Calculated properties

PET-OMat-S (machine-learned potential) predicts that NbTiSr2O6 (space group P4/mmm) (remark: without LO-TO splitting) has a top zone-centre optical mode of 626 cm⁻¹. DFT (LDA) predicts that L10 ZnPt (space group P4/mmm) (remark: without LO-TO splitting) has a top zone-centre optical mode of 215 cm⁻¹. MACE-MPA-0 (machine-learned potential) gives 2H-CuScO2 (space group P63/mmc) (remark: without LO-TO splitting) a top zone-centre optical mode of 720 cm⁻¹. DFT (LDA) predicts that BiCs3 (space group Fm-3m) (at 2 GPa) (remark: without LO-TO splitting) has a top zone-centre optical mode of 84 cm⁻¹. DFT-PBEsol predicts that NaTlF2 (space group R-3m) (at the lattice parameters of KNaF2) (remark: without LO-TO splitting) has a top zone-centre optical mode of 307 cm⁻¹. rVV10 gives PtHfSe4 (space group P2/m) (remark: without LO-TO splitting) a top zone-centre optical mode of 209 cm⁻¹. DFT-PBEsol predicts that B5P3As2 (space group R3m) (uniaxial ε_[0001] = +3%, ε⊥ = 0) (remark: without LO-TO splitting) has a top zone-centre optical mode of 749 cm⁻¹. PET-MAD-S 1.6 (machine-learned potential) predicts that MoRuN2 (space group R-3m) (remark: without LO-TO splitting) has a top zone-centre optical mode of 731 cm⁻¹.